DFT results

r2SCAN + T-matrix and Boltzmann transport gives a hafnium-for-silicon substitution (HfSi) in 4H-SiC (4H phase, neutral defect at the cubic (k) Si site, averaged over crystal directions) (remark: this method missed its lab check; rough, as it's largely extrapolated to long waves) a lattice thermal conductivity at 300 K (1e21 defects/cm³) of 39.3 W/(m K).